First-principles data

With r2SCAN, we obtain for H_i defect in amorphous In-Si oxide, cation ratio In:Si = 5:1 (q = -1, H–In = 1.70 Å, nearest O at 2.50 Å from H) (remark: a learned potential made the glass; this method's wavenumbers just missed their lab check) a highest harmonic wavenumber of H of 1914 cm⁻¹ and a net Bader charge of H of -0.34 e. With r2SCAN, we obtain for H_i defect in amorphous In-Sc oxide, cation ratio In:Sc = 5:1 (charge -1, H coordinated by 2 In (1.80 Å, 2.34 Å), nearest-neighbour O of H at 2.68 Å) (remark: a learned potential made the glass; this method's wavenumbers just missed their lab check) a highest harmonic wavenumber of H of 1515 cm⁻¹ and a net Bader charge of H of -0.42 e. Calculations on interstitial H in amorphous In-Sn-Zn-O with an In:Sn:Zn atomic ratio of 4:1:1 (charge -1, H coordinated by 2 In (1.75 Å, 1.91 Å), nearest-neighbour O of H at 2.59 Å) with r2SCAN (remark: a learned potential made the glass; this method's wavenumbers just missed their lab check) yield a highest harmonic wavenumber of H of 1805 cm⁻¹ and a net Bader charge of H of -0.38 e. Calculations on H_i defect in amorphous In-Ge oxide, cation ratio In:Ge = 5:1 (q = -1, H–Ge = 1.49 Å, nearest O at 2.32 Å from H) with r2SCAN (remark: a learned potential made the glass; this method's wavenumbers just missed their lab check) yield a highest harmonic wavenumber of H of 2275 cm⁻¹ and a net Bader charge of H of -0.22 e.